Computed values

ordered BaSe₀.₅S₀.₅ (#59) | r²SCAN+rVV10 | cell volume per atom: 34 A^3/atom